Computed values

When Mo<sub>4</sub>RhPt<sub>3</sub> (Amm2) is calculated with DFT (r2SCAN), the volume is 15.0 Å³ per atom.

We ran BLYP on Zr<sub>3</sub>C<sub>2</sub> (R-3c) and found that its volume is 16.0 Å³ per atom.